First-principles data

Calculations on ZnC2O4 in P21/c with DSH yield a calculated largest eigenvalue gap in the neighborhood of the Fermi level of 7.406 eV and a calculated energy gap between occupied and unoccupied states of 7.406 eV.
Calculations on a neutral O monovacancy (site 1 of 3) in BaMnO₃ in R3m (simulation box of 30 atoms) with B1WC yield a calculated largest eigenvalue gap in the neighborhood of the Fermi level of 2.600 eV, a calculated energy gap between occupied and unoccupied states of 2.600 eV, a net spin magnetic moment per cell of 6 μ_B and a maximum local spin moment of 3.435 μ_B.